## UNi3Pt2 in Imm2
HSE06 hybrid DFT results
remark: doubtful: it includes the strain energy of another functional's geometry
mixing enthalpy with respect to F-43m UPt5 and F-43m UNi5: 5.609 meV per atom